Computed values

## ordered Co2Si0.5Ge0.5 (#187)
MACE-MPA-0 (machine-learned potential) results
ΔHf: -0.24 eV atom⁻¹

## TiPdGe (#189)
PET-OMat-S (machine-learned potential) results
ΔHf: -0.67 eV atom⁻¹

## Pt3Sn7 (#229)
DFT (PBEsol) results
ΔHf: -0.35 eV atom⁻¹

## Ba3B2V3O12 (#189)
PBE+U results
ΔHf: -2.89 eV atom⁻¹

## AgLiH2O2 (#6)
DFT (PBE) results
remark: doubtful: it includes the strain energy of another functional's geometry
ΔHf: -0.92 eV atom⁻¹

## Ge2As2STe4 (#160)
rev-vdW-DF2 results
ΔHf: -0.08 eV atom⁻¹

## ordered BaTe0.25Se0.75 (#221)
DFT (PBE) results
ΔHf: -1.99 eV atom⁻¹

## Li2Zn2AlSb (#160)
vdW-DF results
ΔHf: -0.29 eV atom⁻¹

## ordered Hf0.75Ti0.25O2 (#123)
DFT (PBE) results
ΔHf: -3.28 eV atom⁻¹

## ZrMoCN (#156)
PET-MAD-S 1.6 (machine-learned potential) results
ΔHf: -0.60 eV atom⁻¹

## Hf2ZrNbO8 (#111)
AM05 results
remark: doubtful: it includes the strain energy of another functional's geometry
ΔHf: -3.24 eV atom⁻¹

## Ti3VO8 (#71)
DFT (PBE) results
remark: doubtful: it includes the strain energy of another functional's geometry
ΔHf: -2.82 eV atom⁻¹

## ordered Hf0.375Zr0.625N (#187), P-6m2 order with 38% unlike pairs
revTPSS results
remark: doubtful: it includes the strain energy of another functional's geometry
ΔHf: -1.83 eV atom⁻¹

## Cs2InTiH6 (#225)
DFT (PBEsol) results
ΔHf: -0.02 eV atom⁻¹

## Sr3TiRu2O9 (Cmmm)
SevenNet-0 (machine-learned potential) results
ΔHf: -2.25 eV atom⁻¹

## CaMnBi2 (#129)
DFT (PBEsol) results
remark: not the ground state
ΔHf: -0.22 eV atom⁻¹